First-principles data

r2SCAN+rVV10 run on polar orthorhombic ZrO₂ (space group 29) with a cation-site Ti fraction of 12.5%, (111) film, -2% biaxial strain, one Zr₂₈Ti₄O₆₄ SQS (remark: not checked against measurements) finished: ⟨ε^S⟩, static relative permittivity = 27.3, film k value (static, out-of-plane, fixed strain) = 28.8, direction-averaged optical permittivity = 5.31, static dielectric tensor component ε_11 at fixed strain, with 1 along the long axis a = 23.1, κ along b (static, fixed strain) = 28.4, static relative permittivity ε_r along the polar c-axis at constant strain = 30.3
r2SCAN run on Si (Fd3̄m, No. 227), sheared along [112̄] on the (111) plane with hydrostatic pressure held at 4 GPa, remaining stresses relaxed, stress and strain referenced to the hydrostatically compressed crystal finished: minimum Si–Si distance at maximum stress among atoms that are neighbors in the unstrained crystal = 2.31 angstrom, longest Si–Si bond length at peak stress (bonds as defined in the unstrained crystal) = 2.37 angstrom
r2SCAN+rVV10 with spin–orbit coupling run on interstitial Se inside the layer in free-standing monolayer WSe2 (2H) under 2% biaxial tension (remark: the same atoms are lower as another defect; such values missed their lab check) finished: (+/0) thermodynamic transition level above the valence band edge = 0.27 eV, donor ionization energy (+/0) = 0.90 eV, vacuum-referenced (+1/0) charge transition level = -4.90 eV, acceptor ionization energy (0/-) = 1.37 eV, (0/-) thermodynamic transition level below the conduction band edge = -0.20 eV, vacuum-referenced (0/-1) charge transition level = -3.80 eV
optB88-vdW//rev-vdW-DF2 run on the reaction Ti(N(CH3)2)2Cl2* + SiH3* → Ti(N(CH3)2)2Cl* + SiH3Cl* on Si-terminated C54-TiSi2(111) (remark: this method puts whole depositions too far uphill; a pose with a barely broken bond is lower) finished: ΔE of reaction with adsorbates at infinite separation = 0.81 eV
PBEsol run on zinc- and tantalum-codoped wurtzite GaN, with 16.7% and 8.33% of cation sites occupied, respectively, σ = 0, single SQS configuration, Ga₃₆Zn₈Ta₄N₄₈ (remark: not checked against measurements) finished: kt2 (electromechanical coupling) = 2.1 %
optB88-vdW//rev-vdW-DF2 run on AlB2-type ScB2 (P6/mmm) (remark: not checked against measurements) finished: enthalpy of formation at 298 K (harmonic approximation) = -0.896 eV/atom
B3LYP-D4/C-PCM run on the first intermediate in the aqueous cleavage of the Ge-Si bond of Ge(OSiH3)(SiH3)2-SiH3 (a cluster model of SiGe under its native oxide) by F⁻, 3 further explicit waters, etchant at 1 mol/L, associative path; at this point: adduct finished: Ge–Si distance to the leaving group = 2.384 angstrom, Ge–F bond distance (new bond) = 2.391 angstrom, angle between the newly bound group and the leaving group at the reaction center = 80 °
r2SCAN run on Zr (P63/mmc), interstitial H, under 1 bar of H2, if no compound forms (remark: beyond the dilute limit, so only a formal value) finished: common logarithm of the equilibrium H-to-host atom ratio in solid solution at 100 °C = 4.0, common logarithm of the equilibrium H-to-host atom ratio in solid solution at 400 °C = 0.9, common logarithm of the equilibrium H-to-host atom ratio in solid solution at 800 °C = -0.6
HSE06-D3(BJ)//r2SCAN+rVV10 with a ωB97M-V cluster correction run on H/Si(001)-(2×1), H-covered everywhere but the reaction site, reaction SiH2Cl2(g) → SiH2Cl* + Cl* (dissociative adsorption; SiH2Cl goes to the Si atom and Cl to the Ga atom) at the two atoms of one dimer (bare Si and bare Ga), A = 2.36 nm² per surface cell (remark: r2SCAN+rVV10 missed its lab check on barriers) finished: forward reaction barrier from the adsorbed state = 0.59 eV, transition state energy with respect to the isolated reactants = 0.06 eV, reverse activation energy = 1.09 eV, overall activation energy, largest rise from any state to a later one = 0.59 eV
r2SCAN+rVV10 run on hydrogenated amorphous silicon-carbon alloy (a-SiC:H) with 42 at.% H (model composition Si₄₀C₄₄H₆₀), reaction Si-C + HF → Si-F + H-C of one molecule with one Si-C bond, at one 1.92 Å bond picked as typical, with the attacked Si bonded to 4 C, and the leaving C to 2 H and 2 Si at angles of 103°, 109° and 120° to the bond, in the product (remark: the glass is a bond-switching model) finished: r(Si_attacked–C_leaving) = 3.68 angstrom, distance between the attacked Si and the F of the molecule = 1.62 angstrom, distance d(F–H) between the molecule's F and the H being transferred = 2.69 angstrom, leaving C–transferred H separation = 1.09 angstrom
r2SCAN ΔSCF run on wurtzite AlN (P6₃mc, No. 186), germanium at the aluminum position neighboring an aluminum vacancy, charge -2, atom: Ge with 4 N at 1.79 to 1.92 Å, part of the defect (remark: such values missed their lab check) finished: ΔE_B(Ge 2p) relative to Ge_Al (q = +1) = -1.72 eV, initial-state term of ΔE_B(Ge 2p) (reference: Ge on the Al site, defect charge +1) = -1.72 eV, final-state contribution to the Ge 2p core-level shift relative to Ge on the Al site in charge state +1 = 0.00 eV
r2SCAN+rVV10 run on a-SiO₂ with a surface OH coverage of 4.1 per nm², reaction [C4H9O3P]H* + RuCp2 → [C4H9O3P]Ru(C5H5)* + CpH (RuCp2 = bis(cyclopentadienyl)ruthenium) at a full inhibitor layer of butylphosphonic acid (bound by BuPO3H2 + OH* → PC4H10O3* + H2O; 3.4 per nm²), less one molecule per cell,, A = 1.45 nm² per cell (remark: not checked against measurements; one patch of a glass that a learned potential made; the slab has a lower form) finished: TS energy relative to separated reactants = 1.26 eV, transition-state energy relative to the adsorbed state = 2.17 eV, ΔE, separated reactants → adsorbed products = 0.06 eV, reaction energy between isolated reactants and isolated products = 1.72 eV
r2SCAN run on non-crystalline In₂O₃, O atom (bonded to 4 In; 3.39 Å from the defect) at interstitial H (charge +1; as a hydroxyl; nearest metals In at 2.7 Å, In at 2.8 Å, In at 3.1 Å, In at 3.2 Å and In at 3.2 Å) (remark: such values missed their lab check; a learned potential made the glass; includes a lasting rearrangement of the glass) finished: ¹⁷O C_Q = 2.88 MHz, EFG asymmetry parameter η = 0.12
DD-RSH-CAM run on GaAl₇N₈ (Cm, No. 8), carbon at the nitrogen position, ordered alloy, lattice site 2a, coordination shell Al ×3, Ga ×1 at avg. 1.91 Å (remark: this method missed its lab check on levels) finished: spectral width of the emission at T = 300 K (e⁻ capture, initial q = 0) = 0.61 eV
HSE06-D3(BJ)//r2SCAN+rVV10 run on otherwise clean silicon(001)-2×1 with one carbon atom in the nearest like top site not bonded to the site, reaction BH2* → BH* + H* (decomposition of an adsorbed fragment; the group's H moves to a surface Si atom that is three or more bonds from its site, and its B atom bonds to a surface Si atom that is bonded to its site) at the two atoms of one dimer (Si-BH2 and Si-H), A = 2.36 nm² per surface cell (remark: r2SCAN+rVV10 missed its lab check on barriers; the reference surface relaxed to a lower form; the surface rearranged as it relaxed) finished: E_a = 1.25 eV, reverse activation energy = 0.74 eV
rev-vdW-DF2 run on CH₂OH adsorbed on the Mo/N-terminated (001) surface of β-Mo₂N (remark: the program warned about an electronic state) finished: adsorbate net charge from Bader charge analysis = -0.44 e, adsorbate-induced work function change, one adsorbate per 1.08 nm² = -0.40 eV, upper end of the adsorbate's harmonic vibrational spectrum = 3625 cm⁻¹
RPBE//rev-vdW-DF2 run on Hf(NH)Br* → Hf(NH)* + Br* on Hf/N-terminated HfN(100) (remark: this method puts whole depositions too far uphill; the program warned about an electronic state) finished: ΔE of reaction with adsorbates at infinite separation = 0.70 eV
r2SCAN+rVV10 run on bare anatase TiO2(101), etch step HCl(g) → Cl (on 1 Ti) + H (on 1 O) (HCl splitting its H-Cl bond, starting over Ti and O), 1.16 nm² cell finished: Bader atomic charge of the reacting titanium atom in the transition-state structure = 2.32 e, Bader atomic charge of the reacting oxygen atom in the transition-state structure = -1.13 e, Bader atomic charge of the reacting chlorine atom in the transition-state structure = -0.52 e, Bader atomic charge of the reacting hydrogen atom in the transition-state structure = 0.48 e
ωB97M-V/SMD//B3LYP-D4 run on transition state in the aqueous cleavage of the B-F bond of [BF3-F]⁻ by OH⁻, 3 further explicit waters, etchant at 1 mol/L, direct path with no adduct; at this point: B-O forms, B-F breaks and H transfer (remark: continuum solvation is poor at so high a charge) finished: B(central)–F(leaving) Wiberg index = 0.17, IAO net charge q(B) of the central atom = 1.12 e, IAO-derived partial atomic charge on the F being displaced = -0.78 e, WBI(B–O, forming) = 0.21
r2SCAN+rVV10//rev-vdW-DF2 run on decomposition of adsorbed SiH₃N(C(CH₃)(NCH₃))(CH₃) to adsorbed SiH₂N(C(CH₃)(NCH₃))(CH₃) and an adsorbed hydrogen atom on the silicon-terminated (111) surface of NiSi₂ (remark: not checked against measurements) finished: ΔE of reaction with adsorbates at infinite separation = -1.03 eV
ωB97M-V//ωB97X-D3(BJ) run on the gas-phase dissociation Ge(NMe2)⁻ → Ge + NMe2⁻ (remark: not checked against measurements; a ground state's spin is unsure; an atom's spin-orbit lowering may be too small) finished: energy of dissociation at 0 K = 2.93 eV
ωB97M-V//ωB97X-D3(BJ) run on the gas-phase dissociation Ti(OtBu)2⁺ → Ti(OtBu) + OtBu⁺ (rearranged) (remark: not checked against measurements; a ground state's spin is unsure) finished: energy of dissociation at 0 K = 4.69 eV
PBE0-D3(BJ)//ωB97X-D3(BJ) run on gaseous SiH3(NH2), name: aminosilane (remark: not checked against measurements) finished: vertical ionization potential = 9.79 eV, adiabatic IE = 9.34 eV
r2SCAN on r2SCAN+rVV10 geometries run on bare m-HfO₂(001) surface, C atom (in C2H5O; bonded to 3 H and C) of reacted EtOH (split into C2H5O (on Hf) and H (on O)), surface coverage 0.95 nm⁻² (remark: the surface is metastable, as it has a lower form; other products may be lower) finished: ground-state partial charge on C from Bader analysis = 0.02 e, QTAIM charge of C in the presence of the core hole, including the hole's charge = -1.11 e, core-hole-induced increase in the adsorbate's Bader electron count (overestimates CT) = 0.13